## the reaction Al(iPr-amd)(C2H5)* → Al(iPr-amd)* + C2H5* on Al-terminated Ni2Al3(10-11), iPr-amd: N,N'-diisopropylacetamidinate
r2SCAN+rVV10//rev-vdW-DF2 results
remark: the same calculation in rev-vdW-DF2 missed its lab check; the barrier may be far too high, as the top wasn't joined to the reactant; no saddle, as the path falls straight to the products
energy barrier of the proposed pathway from the adsorbed reactant: 1.04 eV

## the reaction SiCl2N(CH3)2* → SiClN(CH3)2* + Cl* on Mo/Si-terminated tetragonal MoSi2(110)
optB88-vdW//rev-vdW-DF2 results
remark: the same calculation in rev-vdW-DF2 missed its lab check; no saddle was found on the path
energy barrier of the proposed pathway from the adsorbed reactant: 0.15 eV